DFT results

- amorphous Si3N4 with 4.3 NH2/nm² and 4.3 NH/nm², band of the rock of NH2 bonded to Si (the higher in wavenumber of 2 such; one mode per cell), cell area 1.2 nm²: DFT (PBEsol) (remark: not checked against measurements; one small patch, and a learned potential made the glass; rough, from few k-points) infrared band strength per cell, summed over the two in-plane axes 330 km/mol